Calculated properties

| Formula | Symmetry | Case | Theory | Principal component of A(¹⁷O) with the smallest absolute value [MHz] | Oxygen-17 hyperfine interaction tensor eigenvalue with the middle absolute value [MHz] | ¹⁷O HFC principal value Aii (greatest in magnitude) [MHz] | Core-polarisation term of the isotropic ¹⁷O HFCC [MHz] |
|---|---|---|---|---|---|---|---|
| monoclinic zirconia | P2₁/c | Mn at the Zr position (Mn_{Zr}), charge -2, spin 5/2, about C1 symmetry, nucleus: O with 2 Zr at 1.98 to 2.07 Å and 1 Mn at 2.12 Å, 2.12 Å from the atom with the most spin | HSE06 | -6.19 | -6.65 | -9.32 | 0.53 |